DFT results

We ran PBEsol on the band of the symmetric Ge-H stretch of GeH3 bonded to Si (one mode per cell) at the reacting site after the step Ge2H6(g) → GeH3* + GeH3* (at the two atoms of one dimer (bare Si and bare Sn)) on otherwise H-covered Si(001)-2×1 (2.4 nm² cell) (remark: not checked against measurements; the product may have lower forms) and found that its per-cell infrared absorption intensity for light polarized normal to the surface is 20 km/mol.
We ran r²SCAN+rVV10 on the band of the rock of CH2 bonded to C and three Ru (one mode per cell) at the reacting site before the step Et* → CH2=CH2* + H* (earlier: Et is adsorbed alone) on uncovered (0001) face of ruthenium (in-plane cell area of 1.0 nm²) (remark: not checked against measurements) and found that its per-cell infrared absorption intensity for light polarized normal to the surface is 0.0 km/mol.
When the band of the rock of CH3 bonded to C (mixed with the skeletal bend at C bonded to three C and O; skeletal bend at Hf bonded to two Cl and three O; the 5th highest in wavenumber of 5 such; one mode per cell) at the reacting site after the step O-HfCl3* + tBuOH → O-HfCl2(OtBu)* + HCl (earlier: HfCl4 binds at O-H and loses Cl as HCl) on hydroxylated (101) face of α-cristobalite SiO₂ with 4.9 OH nm⁻² present as single silanols (in-plane cell area of 1.6 nm²) is calculated with rev-vdW-DF2 (remark: not checked against measurements; the product may have lower forms), the per-cell infrared absorption intensity for light polarized normal to the surface is 2.0 km/mol.
We ran rev-vdW-DF2 on the band of the antisymmetric Si-H stretch of SiH3 bonded to Si (one mode per cell) at the reacting site after the step Si2H6(g) → Si2H5* + H* (at two bonded surface atoms (bare Ge and bare Ge)) on Ge(110) slab with H atoms on the remaining surface sites (in-plane cell area of 1.4 nm²) (remark: not checked against measurements; the product may have lower forms) and found that its per-cell infrared absorption intensity for light polarized normal to the surface is 1.3 km/mol.
When the band of the antisymmetric Si-C stretch of CH3 bonded to Si (mixed with the rock of CH3 bonded to Si; 2 modes per cell) at the reacting site after the step O-H* + SiMe3(NMe2) → O-SiMe3* + HNMe2 on hydroxylated (0001) surface of wurtzite ZnO with 5.6 bridging OH groups per nm² (in-plane cell area of 1.1 nm²) is calculated with PBEsol (remark: not checked against measurements; the slab has an unscreened polarization field; the product may have lower forms), the per-cell infrared absorption intensity for light polarized normal to the surface is 0.1 km/mol.
We ran PBEsol on the band of the symmetric Hf-O stretch of O bonded to C and Hf (mixed with the motion of the slab's own bonds; one mode per cell) at the reacting site after the step O-H* + Hf(OMe)4 → O-Hf(OMe)3* + MeOH on hydroxyl-terminated α-Al₂O₃(0001) (15.3 μ-OH/nm²) (in-plane cell area of 1.4 nm²) (remark: not checked against measurements; the product may have lower forms; less sure, as it couples to atoms that were held; rough, from few k-points) and found that its IR intensity per cell summed over both in-plane directions is 64 km/mol.
We ran r²SCAN+rVV10 on the band of the symmetric Zn-O stretch of O bonded to Al and two Zn (one mode per cell) at the reacting site after the step AlMe2* → AlMe* + Me* (earlier: AlMe3 monomer dissociates at its bond to Me) on bare amorphous InGaZnO4 (1.2 nm² cell) (remark: not checked against measurements; one small patch, and a learned potential made the glass; the product may have lower forms; less sure, as it couples to atoms that were held) and found that its per-cell infrared absorption intensity for light polarized normal to the surface is 6.7 km/mol.
We ran PBEsol on the band of the S-H stretch of weakly hydrogen-bonded SH2 bonded to Zn (the lower in wavenumber of 2 such; one mode per cell) at the reacting site before the step S-H* + HfCl4 → S-HfCl3* + HCl on cubic (zinc-blende) ZnS(110) with H₂S adsorbed two-thirds molecularly and one-third dissociatively as SH and H, at one molecule per surface Zn site (in-plane cell area of 1.2 nm²) (remark: not checked against measurements; rough, from few k-points) and found that its IR intensity per cell summed over both in-plane directions is 2300 km/mol.
When the band of the bend of NH bonded to two Si (mixed with the torsion of OH bonded to Si; the lower in wavenumber of 2 such; one mode per cell) at the reacting site before the step O-H* + Hf(NMe2)4 → O-Hf(NMe2)3* + HNMe2 on β-Si3N4(0001) with 6.0 OH and 6.0 NH per nm² (1.5 nm² cell) is calculated with PBEsol (remark: not checked against measurements; rough, from few k-points), the IR intensity per cell summed over both in-plane directions is 40 km/mol.
When the band of the antisymmetric deformation of CH3 bonded to Si (mixed with the antisymmetric deformation of CH3 bonded to N; 7 modes per cell) at the reacting site after the step SiMe3(NMe2) → SiMe3* + NMe2* on uncovered InAs(110) (in-plane cell area of 1.6 nm²) is calculated with PBEsol (remark: not checked against measurements; the product may have lower forms; rough, from few k-points), the IR intensity per cell summed over both in-plane directions is 110 km/mol.
When the band of the antisymmetric N-H stretch of NH2 bonded to two Mo (one mode per cell) at the reacting site after the step NH3 → NH2* + H* (NH3 dissociates at a bond to H) on uncovered (110) face of molybdenum (in-plane cell area of 1.1 nm²) is calculated with PBEsol (remark: not checked against measurements; the product may have lower forms), the per-cell infrared absorption intensity for light polarized normal to the surface is 0.1 km/mol.
We ran r²SCAN+rVV10 on the band of the Si-H stretch of SiH3 bonded to Si (the higher in wavenumber of 2 such; 2 modes per cell) at the reacting site after the step Si2H6(g) → Si2H5* + H* (at the two atoms of one dimer (bare Si and bare Si)) on 2×1 reconstruction of clean Si₀.₅Ge₀.₅(001) (in-plane cell area of 2.5 nm²) (remark: not checked against measurements; the product may have lower forms) and found that its per-cell infrared absorption intensity for light polarized normal to the surface is 48 km/mol.
When the band of the antisymmetric Ga-N stretch of N bonded to three Ga and Si (mixed with the Ga-N stretch of N bonded to two C and Ga; the lower in wavenumber of 2 such; one mode per cell) at the reacting site after the step SiMe3(NMe2) → SiMe3* + NMe2* on uncovered GaN(101̄0) (in-plane cell area of 1.0 nm²) is calculated with r²SCAN+rVV10 (remark: not checked against measurements; the product may have lower forms), the per-cell infrared absorption intensity for light polarized normal to the surface is 1.5 km/mol.
We ran PBEsol on the band of the O-H stretch of hydrogen-bonded OH bonded to two Hf (the 2nd highest in wavenumber of 3 such; one mode per cell) at the reacting site after the step O-H* + TaCl5 → O-TaCl4* + HCl on hydroxylated m-HfO₂(1̄11) (2.3 terminal OH and 2.3 μ-OH per nm²) (in-plane cell area of 1.3 nm²) (remark: not checked against measurements; the product may have lower forms) and found that its per-cell infrared absorption intensity for light polarized normal to the surface is 17 km/mol.
When the band of the bend of CH bonded to three Si (mixed with the antisymmetric Si-C stretch of CH bonded to three Si; 4 modes per cell) at the reacting site before the step H* + H* → H2(g) (at two neighbouring atoms of a step's edge (C-H and C-H); with very narrow terraces) on hydrogen-terminated 4H-SiC(0001) surface with bilayer-high steps (in-plane cell area of 2.6 nm²) is calculated with PBEsol (remark: not checked against measurements), the per-cell infrared absorption intensity for light polarized normal to the surface is 25 km/mol.
When the band of the rock of CH3 bonded to Si (the 2nd highest in wavenumber of 4 such; 2 modes per cell) at the reacting site after the step SiMe3(NMe2) → SiMe3* + NMe2* on uncovered InP(110) (in-plane cell area of 1.5 nm²) is calculated with PBEsol (remark: not checked against measurements; the product may have lower forms; rough, from few k-points), the IR intensity per cell summed over both in-plane directions is 310 km/mol.